- gaseous WO2HI: PBE0-D3(BJ) W-O distance (centre to ligand) 1.686 Å, W-H distance (centre to ligand) 1.709 Å, W-I distance (centre to ligand) 2.603 Å, intrinsic atomic orbital charge on the central W 1.51 e, Bader charge on the central W 2.44 e
- transition state of the gas-phase oxygen transfer WOCl4 + CO → WCl4 + CO2, reaction path with spin multiplicity 1: ωB97X-D3(BJ) W-O distance (breaking bond) 1.82 Å, W-O Mayer bond order (breaking bond) 1.46, C-O distance (forming bond) 1.62 Å, C-O Mayer bond order (forming bond) 0.48
- gaseous WOCl4(AsH3), name: (arsine)tetrachlorooxotungsten: ωB97X-D3(BJ) W-O distance 1.670 Å, W-Cl distance (center to ligand) 2.303 Å, W-As distance 2.856 Å, smallest As-W-Cl angle 78 degrees, largest As-W-Cl angle 82 degrees, As-W-O angle 178 degrees
- the second transition state in the aqueous cleavage of the W-O bond of WO2(OH)-OWO2OH (a cluster model of WO3) by HBr, 3 further explicit waters, etchant at 1 mol/L, its parts already together, a path on which the metal first binds the new group; at this point: W-O breaks: B3LYP-D4/C-PCM W-O distance (bond to the leaving group) 3.297 Å, magnitude of the imaginary frequency 74 cm-1
- gaseous WO2Et2⁻, doublet, anion of: diethyldioxotungsten: ωB97X-D3(BJ) W-O distance (center to ligand) 1.749 Å, W-C distance (center to ligand) 2.175 Å, C-W-C angle 88 degrees, smallest C-W-O angle 110 degrees, largest C-W-O angle 111 degrees, O-W-O angle 122 degrees
- protonolysis reaction WF$_6$(g) + CH$_3$OH(g) → W(CH$_3$O)F$_5$(g) + HF(g): ωB97X-D3(BJ) W-O distance (new bond in the first product) 1.81 Å, W-O Mayer bond order (new bond in the first product) 1.31, Hirshfeld charge on the W in the first product 0.94 e, H-F distance (new bond in the second product) 0.93 Å, H-F Mayer bond order (new bond in the second product) 0.97
- gaseous WOCl4(SMe2)⁻, doublet, anion of: tetrachloro(dimethyl sulfide)oxotungsten: ωB97X-D3(BJ) W-O distance 1.675 Å, shortest W-Cl distance (center to ligand) 2.366 Å, longest W-Cl distance (center to ligand) 2.388 Å, W-S distance 2.886 Å, smallest Cl-W-Cl angle 88 degrees, largest Cl-W-Cl angle 159 degrees
- gaseous W(OMe)4⁺, doublet, cation of: tetramethoxotungsten: ωB97X-D3(BJ) W-O distance (center to ligand) 1.823 Å, smallest O-W-O angle 98 degrees, largest O-W-O angle 134 degrees
- gaseous WO2(NEtMe)2, name: bis(ethylmethylamido)dioxotungsten: ωB97X-D3(BJ) W-O distance (center to ligand) 1.718 Å, W-N distance (center to ligand) 1.937 Å, N-W-N angle 110 degrees, smallest N-W-O angle 107 degrees, largest N-W-O angle 109 degrees, O-W-O angle 115 degrees
- gaseous WO2Br2, name: dibromodioxotungsten: ωB97X-D3(BJ) W-O distance (center to ligand) 1.687 Å, W-Br distance (center to ligand) 2.394 Å, Br-W-Br angle 113 degrees, Br-W-O angle 109 degrees, O-W-O angle 107 degrees
- gaseous WOCl4(C2H4): PBE0-D3(BJ) W-O distance (centre to ligand) 1.661 Å, W-Cl distance (centre to ligand) 2.287 Å, shortest W-C distance (centre to ligand) 3.240 Å, longest W-C distance (centre to ligand) 3.243 Å, intrinsic atomic orbital charge on the central W 1.54 e, Bader charge on the central W 2.67 e
- gas-phase reaction WCl5 + Si(OH)(CH3)(OSiH3)2 → W(OSi(CH3)(OSiH3)2)Cl4 + HCl, second reactant: a molecular model of a silanol beside a methyl; surface modeled: a low-k organosilicate: ωB97X-D3(BJ) W-O distance (new bond in the first product) 1.79 Å, W-O Mayer bond order (new bond in the first product) 1.31, Hirshfeld charge on the W in the first product 0.61 e, H-Cl distance (new bond in the second product) 1.28 Å, H-Cl Mayer bond order (new bond in the second product) 0.99
- second intermediate in the aqueous cleavage of the W-O bond of WO2(OH)-OWO2OH (a cluster model of WO3) by NH2OH (by its O), 3 further explicit waters, etchant at 1 mol/L, a path on which the metal first binds the new group; at this point: with the bond whole and a new group other than water on the metal: B3LYP-D4/C-PCM W-O distance (bond to the leaving group) 2.204 Å
- second transition state in the aqueous cleavage of the W-O bond of WO2(OH)-OWO2OH (a cluster model of WO3) by H2O2 (keeping its O-O bond), 3 further explicit waters, etchant at 1 mol/L, a path on which the metal first binds the new group; at this point: H transfer: B3LYP-D4/C-PCM W-O distance (bond to the leaving group) 2.324 Å, magnitude of the imaginary frequency 691 cm-1
- gaseous WO2Br, name: bromodioxotungsten: ωB97X-D3(BJ) W-O distance (center to ligand) 1.696 Å, W-Br distance 2.409 Å, Br-W-O angle 120 degrees, O-W-O angle 111 degrees
- gaseous WO2I2⁺, doublet, cation of: diiododioxotungsten: ωB97X-D3(BJ) W-O distance (center to ligand) 1.678 Å, W-I distance (center to ligand) 2.606 Å, I-W-I angle 84 degrees, I-W-O angle 116 degrees, O-W-O angle 109 degrees